First-principles data

According to DFT (r2SCAN), Ni2InGa2 (space group P-3m1) has an E_f of -0.29 eV atom⁻¹.
According to DFT (r2SCAN), antifluorite Na2S (space group Fm-3m) has an E_f of -1.27 eV atom⁻¹. Experiment gives Na2S (Fm-3m) a formation enthalpy of -372 kJ/mol (cubic, 298 K).
At the r²SCAN+rVV10 level, SbAs (space group P213) shows an E_f of 0.04 eV atom⁻¹.
According to DFT (PBE), BiY3Te3 (space group R3m, #160) has an E_f of -1.22 eV atom⁻¹.
According to DFT (LDA), K5As2O4N9 (space group Cm, #8) has an E_f of -0.88 eV atom⁻¹.
At the r²SCAN+rVV10 level, Zr2ScTlS6 (space group P6_3/mcm, #193) shows an E_f of -1.71 eV atom⁻¹.
According to r²SCAN+rVV10, Mn2SrN2 (space group P-3m1, #164) has an E_f of -0.70 eV atom⁻¹.
At the DFT (r2SCAN) level, MnCuK2F6 (space group I4/mmm, #139) shows an E_f of -2.71 eV atom⁻¹.
At the r²SCAN+U level, MgCoF6 (space group R-3) shows an E_f of -2.53 eV atom⁻¹.
According to DFT (PBE), Sn2Hf5S12 (space group P2/m, #10) has an E_f of -1.32 eV atom⁻¹.
At the DFT (r2SCAN) level, VBi2O5 (space group Cmc2_1, #36) shows an E_f of -1.81 eV atom⁻¹.
According to r²SCAN+U, Lu4CuFe2O12 (space group C2) has an E_f of -2.55 eV atom⁻¹.
According to HSEsol, PbSrCs2I6 (space group P4/mmm, #123) has an E_f of -1.44 eV atom⁻¹.
At the DFT (PBE) level, W2CaB2 (space group I4/mmm, #139) shows an E_f of 0.09 eV atom⁻¹.
According to DFT (r2SCAN), Ho4Ca3O9 (space group C2/m, #12) has an E_f of -3.61 eV atom⁻¹.
According to DFT (r2SCAN), ZnRh2Te (space group Fm-3m, #225) has an E_f of -0.13 eV atom⁻¹.
According to DFT (r2SCAN), Ag2LiF6 (space group C2/c, #15) has an E_f of -1.66 eV atom⁻¹.
According to DFT (r2SCAN), Er3Si5 (space group P-62m) has an E_f of -0.69 eV atom⁻¹.
At the hybrid DFT (HSE06) level, Mo2SrBaO8 (space group I-4, #82) shows an E_f of -2.57 eV atom⁻¹.
According to DFT (r2SCAN), Co3NiCu2S8 (space group R3m, #160) has an E_f of -0.43 eV atom⁻¹.
At the DFT (r2SCAN) level, MgNaP (space group Pnma, #62) shows an E_f of -0.76 eV atom⁻¹.
According to r²SCAN+U, NbCrO4 (space group Cmcm, #63) has an E_f of -2.73 eV atom⁻¹.
At the DFT (r2SCAN) level, Tl2Ho4O9 (space group C2/m) shows an E_f of -2.85 eV atom⁻¹.
At the r²SCAN+D4 level, GeBr4 (space group P21/c) shows an E_f of -0.68 eV atom⁻¹.